* Rb2CaMgBi2 in P-4m2, no. 115: HSE06 stiffness matrix element C13 10.79 GPa, stiffness matrix element C33 28.88 GPa, stiffness matrix element C44 7.38 GPa, Poisson's ratio ν_H in the Hill approximation 0.249, longitudinal wave velocity of the polycrystalline aggregate 2.643 km s⁻¹, v_t (polycrystal) 1.528 km s⁻¹
* MgNi2Al in P4/mmm, no. 123: LDA stiffness matrix element C13 118.2 GPa, stiffness matrix element C33 153.5 GPa, stiffness matrix element C44 107.9 GPa, Poisson's ratio ν_H in the Hill approximation 0.300, longitudinal wave velocity of the polycrystalline aggregate 6.145 km s⁻¹, v_t (polycrystal) 3.283 km s⁻¹